DFT results

compound  space group  case  theory  remark  result
CaFe2Al3  P4/mmm  -  PBEsol  doubtful: it relaxed to a cell whose proportions differ from the given one's by over 8%; without LO-TO splitting  highest optical phonon frequency at Γ 336 1/cm
Mo3Ru4Al  Cmmm  constrained to the Ta3Ru4Al lattice  HSE06  -  calculated VBM–CBM gap 0.00 eV
ZnSc2GeN4  I-4  -  PET-MAD-S 1.6 (machine-learned potential)  -  lowest zone-center optical phonon frequency (negative if imaginary) 183.9 1/cm
In2AlNSb2  P3m1  P = 4 GPa  LDA  -  DOS within ~0.2 eV of E_F 0.229 states/eV per atom
InGa3PSb2As  Pmm2  -  PBEsol  -  volume per atom 26.2 Å³/atom
Co2IrAl3  P4/mmm  -  HSE06  -  calculated VBM–CBM gap 0.00 eV
SrAuZn2Sn  I4mm  -  HISS  -  calculated VBM–CBM gap 0.00 eV
Pt3Ni2Au  P4/mmm  P = 2.5 GPa  AM05  -  DOS within ~0.2 eV of E_F 1.301 states/eV per atom; spin polarization near the Fermi level -36.86 %; largest atomic spin magnetic moment 0.675 μ_B
CsCd2GaSe4  I-42m  -  LDA  doubtful: it includes the strain energy of another functional's geometry  ΔE_f -0.62 eV/atom
Mg2GeSe4  I-42m  -  LDA  -  Voigt–Reuss–Hill shear modulus 10.55 GPa; Young's modulus (Voigt–Reuss–Hill average) 28.36 GPa; stiffness matrix element C11 45.71 GPa; stiffness matrix element C12 19.09 GPa; stiffness matrix element C13 27.91 GPa
ZnSnSb2  I-42d  -  PET-OMAD-S (machine-learned potential)  -  highest zone-center phonon frequency of the computed cell 203.2 1/cm
La3LuN2Se2F2  Cm  -  HSE12  -  calculated VBM–CBM gap 2.99 eV
Zr3ScAg4  I4mm  -  HISS+SOC  -  DOS within ~0.2 eV of E_F 0.501 states/eV per atom
SrTeO4  P2/c  -  PBEsol  -  crystal density 5.320 g/cm³; average nearest-neighbor distance 2.002 Å; cell length a 5.456 Å; unit-cell edge length b 6.034 Å; c-axis lattice parameter 5.307 Å; angle β between the conventional lattice vectors a and c 93.91 deg
Fe6CoNi2Pd3  C2/m  -  r²SCAN  -  magnetic moment per atom 1.85 Bohr magnetons per atom
AlB2-type TiB2  P6/mmm  -  PET-MAD-S 1.6 (machine-learned potential)  -  lowest zone-center optical phonon frequency (negative if imaginary) 493.0 1/cm